DFT results

[GAM] Ti4Ag3 in I4/mmm, tetragonal: electronic density of states near the Fermi level (within about 0.2 eV) = 0.633 states/eV per atom
[HSE06] Ni2CuGa in P4/mmm, tetragonal, at the lattice parameters of Ni2CuSn: electronic density of states near the Fermi level (within about 0.2 eV) = 0.248 states/eV per atom, maximum spin magnetic moment on a single atom = 0.000 Bohr magnetons
[BLYP] Ba2Zn7Sn in P-4m2, tetragonal: electronic density of states near the Fermi level (within about 0.2 eV) = 0.640 states/eV per atom
[r2SCAN] CuAl2-type FeGe2 (remark: doubtful: the average over energy may be far from the value at the Fermi level itself, and can even change the other way): electronic density of states near the Fermi level (within about 0.2 eV) = 0.401 states/eV per atom
[TPSS] D022 VAl3, (110) plane strained biaxially by +1%: electronic density of states near the Fermi level (within about 0.2 eV) = 0.242 states/eV per atom, mean Fermi velocity ⟨v_F⟩ = 1.981 10⁵ m/s, strain energy = 2.850 meV/atom, half-trace of the in-plane stress tensor (compression negative) = 3.219 GPa
[PBEsol] NbRuCo2 in Amm2, orthorhombic: electronic density of states near the Fermi level (within about 0.2 eV) = 1.149 states/eV per atom
[r2SCAN] Y3CuSe6 in P-1, triclinic, uniaxially strained by +2% along [001]: electronic density of states near the Fermi level (within about 0.2 eV) = 0.213 states/eV per atom, strain energy = 1.930 meV/atom, uniaxial stress (tension positive) = 1.045 GPa
[MS0] CoAu7Si2 in I4/mmm (remark: doubtful: the run may have ended in a false, metastable or unconverged electronic or spin state): electronic density of states near the Fermi level (within about 0.2 eV) = 0.910 states/eV per atom, degree of spin polarisation around E_F = -64.83 %, maximum spin magnetic moment on a single atom = 2.162 Bohr magnetons
[r2SCAN] Ti3HfC4 in Cmmm: electronic density of states near the Fermi level (within about 0.2 eV) = 0.129 states/eV per atom
[rev-vdW-DF2] MnNiSeS in Pmm2, +1% uniaxial strain along [010]: electronic density of states near the Fermi level (within about 0.2 eV) = 0.579 states/eV per atom, mean Fermi velocity ⟨v_F⟩ = 2.913 10⁵ m/s, strain energy = 0.643 meV/atom, uniaxial stress (tension positive) = 1.246 GPa
[r2SCAN+rVV10] WRe2S4Se2 in P-6m2, hexagonal: electronic density of states near the Fermi level (within about 0.2 eV) = 0.444 states/eV per atom
[AM05] CuAg in Pmma, orthorhombic: electronic density of states near the Fermi level (within about 0.2 eV) = 0.342 states/eV per atom
[PBEsol] Ti2Nb2MoNi in P4mm, -1.5% biaxial strain in the (110) plane: electronic density of states near the Fermi level (within about 0.2 eV) = 1.066 states/eV per atom, strain energy = 3.657 meV/atom, half-trace of the in-plane stress tensor (compression negative) = -2.687 GPa
[SCAN] V5RhIn2 in P-4m2, +4.5% shear strain between [100] and [001]: electronic density of states near the Fermi level (within about 0.2 eV) = 0.618 states/eV per atom
[LDA] Nb5VCoAg in Pmm2, orthorhombic: electronic density of states near the Fermi level (within about 0.2 eV) = 1.101 states/eV per atom
[TM] Ti2V3Cu in R-3m, rhombohedral: electronic density of states near the Fermi level (within about 0.2 eV) = 1.131 states/eV per atom
[LDA] TiCoSi in P-62m: electronic density of states near the Fermi level (within about 0.2 eV) = 0.724 states/eV per atom
[HSE06] MgLaNi2Bi2 in P-3m1, trigonal: electronic density of states near the Fermi level (within about 0.2 eV) = 0.344 states/eV per atom
[HSE06] Lu2NO in R-3m, rhombohedral: electronic density of states near the Fermi level (within about 0.2 eV) = 0.189 states/eV per atom, mean Fermi velocity ⟨v_F⟩ = 9.796 10⁵ m/s
[PBEsol] Ni3Pt in P6_3/mmc, hexagonal: electronic density of states near the Fermi level (within about 0.2 eV) = 1.794 states/eV per atom, degree of spin polarisation around E_F = -75.08 %, maximum spin magnetic moment on a single atom = 0.686 Bohr magnetons, orbital moment m_orb of the most strongly magnetic element = 0.020 Bohr magnetons
[EV93] Ir2Co5 in R-3m, rhombohedral, (0001) plane strained biaxially by +0.75%: electronic density of states near the Fermi level (within about 0.2 eV) = 1.194 states/eV per atom, degree of spin polarisation around E_F = -41.50 %, maximum spin magnetic moment on a single atom = 1.815 Bohr magnetons
[r2SCAN] Ru7Pt in Fmm2, orthorhombic: electronic density of states near the Fermi level (within about 0.2 eV) = 0.848 states/eV per atom
[TPSS] CuIrNi2Al4 in Pmm2, orthorhombic: electronic density of states near the Fermi level (within about 0.2 eV) = 0.286 states/eV per atom
[AM05] TaRh2Co in Ama2: electronic density of states near the Fermi level (within about 0.2 eV) = 0.782 states/eV per atom
[PBEsol] Au3AgSn3 in Cm, monoclinic, (100) plane strained biaxially by -0.5%: electronic density of states near the Fermi level (within about 0.2 eV) = 0.362 states/eV per atom, strain energy = 0.323 meV/atom, half-trace of the in-plane stress tensor (compression negative) = -0.434 GPa
[r2SCAN] Ti4MoSi3 in Cmmm, orthorhombic, at 6 GPa: electronic density of states near the Fermi level (within about 0.2 eV) = 0.797 states/eV per atom
[rVV10] Ta2Al3Ti2 in R-3m, rhombohedral: electronic density of states near the Fermi level (within about 0.2 eV) = 0.950 states/eV per atom, shear modulus (VRH average) = 29.05 GPa, Young's modulus (Voigt–Reuss–Hill average) = 81.20 GPa, elastic constant C11 = 214.1 GPa, elastic constant C12 = 102.8 GPa, elastic constant C13 = 74.91 GPa
[rev-vdW-DF2] MoReS3Se in P3m1, at 2 GPa (remark: doubtful: the average over energy may be far from the value at the Fermi level itself, and can even change the other way): electronic density of states near the Fermi level (within about 0.2 eV) = 0.557 states/eV per atom
[HSE06] Rh2RuAl4 in R3m, rhombohedral, (0001) in-plane biaxial strain of +2%, no out-of-plane cell relaxation (remark: doubtful: the average over energy may be far from the value at the Fermi level itself, and can even change the other way): electronic density of states near the Fermi level (within about 0.2 eV) = 0.560 states/eV per atom
[OFR2] VCo3B2 in P6/mmm, hexagonal: electronic density of states near the Fermi level (within about 0.2 eV) = 0.755 states/eV per atom
[WC] FeCoIn in P3m1, trigonal: electronic density of states near the Fermi level (within about 0.2 eV) = 0.922 states/eV per atom, degree of spin polarisation around E_F = -50.02 %, maximum spin magnetic moment on a single atom = 2.733 Bohr magnetons
[PBEsol] Sc4ZrCd5 in P4/mmm, tetragonal: electronic density of states near the Fermi level (within about 0.2 eV) = 1.071 states/eV per atom, shear modulus (VRH average) = 35.00 GPa, Young's modulus (Voigt–Reuss–Hill average) = 91.74 GPa, elastic constant C11 = 99.56 GPa, elastic constant C12 = 70.37 GPa, elastic constant C13 = 72.29 GPa